Computed values

According to DFT (PBEsol), randomly distributed Sn_Al substitutional defects in cubic aluminium (#225) (c = 25.0/100 per lattice site) (remark: the lattice partly rebuilt itself on relaxing; a cell changed shape, which a film might not allow) has a typical distance from Sn to the nearest Sn of 3.10 Å, a typical distance from Sn to the nearest Al of 2.88 Å and a typical distance from Al to the nearest Al of 2.75 Å.
At the DFT (PBEsol) level, randomly distributed Sn_Al substitutional defects in cubic nickel monoaluminide (#221) (defect-to-lattice-site ratio 11.8:100, corresponding to 24% of the aluminum positions) shows a typical distance from Sn to the nearest Sn of 3.04 Å, a typical distance from Sn to the nearest Al of 2.90 Å, a typical distance from Sn to the nearest Ni of 2.56 Å, a typical distance from Al to the nearest Al of 2.84 Å, a typical distance from Al to the nearest Ni of 2.45 Å and a typical distance from Ni to the nearest Ni of 2.78 Å.